DFT results

GaNi2GeO6 [R3], neutral missing gallium atom, 40-site supercell, all Δμ = 0 relative to the elemental phases
functional: HSE
remark: doubtful: it includes the strain energy of another functional's geometry
E_form: 6.88 eV

TiSe2S [P21/m]
functional: rev-vdW-DF2
ΔH_f: -0.96 eV per atom

barium yttrium hafnium oxide (Ba2YHfO6) [Fm-3m]
functional: r²SCAN
N(E) within ~0.4 eV of E_F: 0.815 states/eV per atom

intermetallic Ni3Al [P6_3/mmc], neutral missing nickel atom, nickel-rich, 24 atoms/cell
functional: SevenNet-l3i5 (machine-learned potential)
E_form: 1.36 eV

W3Mo2Ge2Si8 [C2/m], (110) surface, 7.8 Å film
functional: GGA-PBEsol
N(E) within ~0.2 eV of E_F: 0.463 states/eV per atom

Sr2ZnGe2OS6 [P-421m]
functional: GGA-PBEsol
arithmetic mean of the Voigt and Reuss shear moduli: 24.34 GPa
E_Hill: 62.62 GPa
elastic constant C11: 85.39 GPa
elastic constant C12: 39.37 GPa
elastic constant C13: 27.06 GPa
elastic constant C33: 83.34 GPa

intermetallic TiTa6Nb2 [P-3m1]
functional: GGA-PBEsol
softest optical mode frequency at q = 0 (negative if unstable): 51.96 cm-1

InBa2O3Br [P4/nmm], (100) surface, 4.2 Å thick layer
functional: GGA-PBEsol
IP: 4.98 eV

intermetallic Cu5Hg2Al [Fmmm]
functional: HSE
N(E) within ~0.4 eV of E_F: 0.206 states/eV per atom

intermetallic Ta3NbV [C2/m]
functional: mBEEF
N(E) within ~0.2 eV of E_F: 1.458 states/eV per atom

WSeTe, 2D slab
functional: GGA-PBEsol
N(E) within ~0.4 eV of E_F: 0.280 states/eV per atom

rubidium cobalt selenide (RbCo2Se2) [I4/mmm], (101) surface, 11.0 Å thick layer
functional: r²SCAN
remark: doubtful: it includes the strain energy of another functional's geometry
surface energy σ: 0.53 J m⁻²

silver tin titanium sulfide (Ag2SnTiS4) [Pmn2_1], (010) surface, 13.1 Å thick layer
functional: HISS
EA: 4.08 eV

indium tin oxide (InSnO2) [C2/m]
functional: PBEsol+SOC
N(E) within ~0.4 eV of E_F: 0.139 states/eV per atom

manganese titanium selenide (Mn2TiSe4) [Cm], (010) surface, 8.7 Å thick layer
functional: GGA-PBEsol
work function φ: 4.85 eV

intermetallic PdNi5 [P-62m], (10-10) surface, 11.3 Å thick layer
functional: GGA-PBEsol
N(E) within ~0.2 eV of E_F: 1.806 states/eV per atom
spin polarisation in the vicinity of the Fermi level: -84.36 %
largest local spin magnetic moment μ_spin: 0.790 μB